First-principles data

## alpha-quartz SiO2 (P3221), Se on O's site, charge +1, spin 1/2, about C1 symmetry, nucleus: Si with 3 O at 1.58 to 1.59 Å and 1 Se at 2.28 Å, 2.28 Å from the atom with the most spin, mean of 2 alike
HSE results
net spin on the atom (in its Voronoi cell): -0.001 electrons
net s spin on the atom (in its PAW sphere): -0.003 electrons
net p spin on the atom (in its PAW sphere): -0.006 electrons

## charge-compensated Cr-doped tetragonal ZrO2 (P42/nmc) with Cr on 6.25% of cation sites and vacancies on 1.56% of O sites, stress-free, one quasi-random Zr30Cr2O63 cell
DFT-LDA results
remark: not checked against measurements
shortest edge of the pseudocubic cell: 5.027 Å
middle edge of the pseudocubic cell: 5.028 Å
longest edge of the pseudocubic cell: 5.104 Å

## one oxygen atom introduced into the amorphous W36Si14N50 structure, mean over cells, most stable site half filled in equilibrium with ideal triplet O2 gas
r²SCAN results
remark: not checked against measurements; a learned potential made the glass
log10 of the gas pressure in bar (25 °C): -132.5
log10 of the gas pressure in bar (100 °C): -103.9
log10 of the gas pressure in bar (400 °C): -53.4

## excess Ca atom in non-crystalline AlN, charge 0, mean over cells' lowest sites
r²SCAN results
remark: this method missed its lab check; a learned potential made the glass
distance from Ca to its nearest atom: 2.28 Å